Calculated properties

compound & functional & remark & height above the clean surface's outermost atom (at its lowest site) [Å] & Bader charge (at its lowest site) [e] \\
\hline
single Mo adatom on the W_0.75Ge_0.25 top layer of W(110) & r²SCAN+rVV10 & the adatom is metastable, as it's lower once it enters or rearranges the surface; the added element's arrangement is assumed & 1.31 & -0.06 \\